Simulation summary

compound	symmetry	functional	remark	E_f [eV/atom]
Ti4AuSiC2	P-6m2	PBEsol	-	-0.81
W2VSi2C5	P3m1	r²SCAN	-	0.17
Al4SiGe3P4	No. 8	optB86b-vdW	doubtful: it includes the strain energy of another functional's geometry	-0.37
KNaLiP (potassium sodium lithium phosphide)	No. 160	PET-OMat-S (machine-learned potential)	-	-0.39